Compound & Case & Functional & Remark & Net s spin on the atom (in its PAW sphere) [electrons] \\
\hline
InGaZnO$_4$ (amorphous) & H atom (neighbours Zn at 1.78 Å (which has 4 O), Zn at 1.84 Å (4 O); nearest O at 2.36 and 2.58 Å) with the most spin in its sphere at an O vacancy holding two H (charge +1; as two H on metals; the missing O was bonded to 2 In, 1 Ga and 1 Zn; nearest metals Ga at 2.1 Å, In at 2.2 Å, Zn at 2.3 Å, In at 2.5 Å and Zn at 3.2 Å) & r²SCAN & a learned potential made the glass; the structure isn't a minimum in HSE06; this form is never the stable one in HSE06 & 0.191 \\